{"formula": "S(ads) on the Al-terminated (100) face of RuAl", "case": "S at its most stable site, 1.4 atoms/nm²", "xc": "RPBE on rescaled rev-vdW-DF2 geometries", "remark": "the same calculation in rev-vdW-DF2 missed its lab check on pure metals", "binding energy of S on the surface with respect to gaseous H₂S − H₂ (negative when exothermic) [eV]": -1.43}